ScHfRuIr in Imm2, orthorhombic | PBEsol | θD^el 352.4 K